First-principles data

With HSE12, we obtain for neutral Ni on the Ca site (NiCa) in orthorhombic CaLaNi4In2 intermetallic [#25] (supercell of 32 atoms) a density of states N(E) averaged over approximately EF ± 0.4 eV of 0.449 states/eV per atom.